DFT results

Within OFR2, a neutral Sn-on-Pd antisite (site 2 of 2) in Pd3Sn (I4/mmm) (32-atom cell, Pd-rich) (remark: doubtful: it includes the strain energy of another functional's geometry) is found to have a formation enthalpy of 2.94 eV.
Within r2SCAN meta-GGA, a neutral Co vacancy (site 3 of 4) in Ta₃WCo₈ intermetallic (P3m1) (36-atom supercell, referenced to the pure elements) (remark: doubtful) is found to have a formation enthalpy of -0.51 eV.
Within r2SCAN meta-GGA, a neutral Si vacancy (next to 1 Ge and 3 Si) in GeSi₃ (Pmmn) (32-atom cell, Si-rich growth conditions) is found to have a formation enthalpy of 3.95 eV.
A neutral Sn vacancy (site 1 of 2) in MgZnSn3O8 (Cm) (26-atom cell, from the pure elements) was studied in WC (remark: doubtful: it includes the strain energy of another functional's geometry), where its formation enthalpy equals 10.25 eV.